Computed values

When MgHfPt14 in P4/mmm is calculated with DFT-r2SCAN, the electronic DOS in a window of about ±0.4 eV centered on the Fermi energy is 1.013 states/eV per atom. We ran DFT (LDA) on a neutral tellurium-on-selenium antisite ($\mathrm{Te_{Se}}$) in a sheet of ordered WSe$_{0.5}$Te$_{1.5}$ (36-atom host supercell) and found that its electronic DOS in a window of about ±0.4 eV centered on the Fermi energy is 0.237 states/eV per atom. When Cr3Ir in Pm-3n is calculated with BEEF-vdW, the electronic DOS in a window of about ±0.4 eV centered on the Fermi energy is 1.454 states/eV per atom. When a neutral Sn interstitial in ZrMn6GaSn5 in P-6m2 (39-atom cell) is calculated with DFT-r2SCAN, the electronic DOS in a window of about ±0.4 eV centered on the Fermi energy is 0.639 states/eV per atom, the near-E$_F$ spin polarization is -37.88 % and the highest spin magnetic moment among all atomic sites is 3.809 Bohr magnetons. When a tantalum substitutional on niobium ($\mathrm{Ta_{Nb}}$) (site 1 of 2) in NbIr in Pmma, #51 (1-in-12 replacement) is calculated with TM, the electronic DOS in a window of about ±0.4 eV centered on the Fermi energy is 0.859 states/eV per atom. When an iron substitutional on cobalt ($\mathrm{Fe_{Co}}$) in TaCoCuAl in P4mm, #99 (1-in-8 replacement) is calculated with r2SCAN+rVV10, the electronic DOS in a window of about ±0.4 eV centered on the Fermi energy is 0.589 states/eV per atom. We ran DFT-r2SCAN on Ti$_2$CrCo in Fm-3m, #225 (remark: doubtful) and found that its electronic DOS in a window of about ±0.4 eV centered on the Fermi energy is 0.977 states/eV per atom, its near-E$_F$ spin polarization is -34.76 % and its highest spin magnetic moment among all atomic sites is 2.258 Bohr magnetons. We ran optPBE-vdW on La$_2$Ru$_2$CGe$_2$ in C2/m, #12 and found that its electronic DOS in a window of about ±0.4 eV centered on the Fermi energy is 0.530 states/eV per atom. We ran mTASK on 4Hb-TaS$_2$ and found that its electronic DOS in a window of about ±0.4 eV centered on the Fermi energy is 0.492 states/eV per atom. We ran r2SCAN-L on Pd4AuAl in C2/m and found that its electronic DOS in a window of about ±0.4 eV centered on the Fermi energy is 0.536 states/eV per atom. We ran DFT-PBEsol on a phosphorus substitutional on carbon ($\mathrm{P_{C}}$) (site 3 of 7) in Hf$_2$Ta$_3$V$_2$C$_7$ in R3m, #160 (with 14.3% phosphorus) and found that its electronic DOS in a window of about ±0.4 eV centered on the Fermi energy is 0.450 states/eV per atom. When a neutral gold self-interstitial ($\mathrm{Au_{i}}$) in Sr$_2$AuZn$_3$ in Fmmm, #69 (36-atom host supercell) is calculated with DFT-HSE06, the electronic DOS in a window of about ±0.4 eV centered on the Fermi energy is 0.526 states/eV per atom.